Calculated properties

When Ni_i^0 in Ba4NiO6 (R-3c, No. 167) (supercell of 44 atoms) is calculated with r²SCAN, the net spin moment of the cell is 4 μB and the largest spin moment on one atom is 1.366 μB.
When Cd_Sn in AgScSn (P63mc, No. 186) (1/12 substitution) is calculated with PET-OMAD-S (machine-learned potential), the substitution energy is 1.1 eV.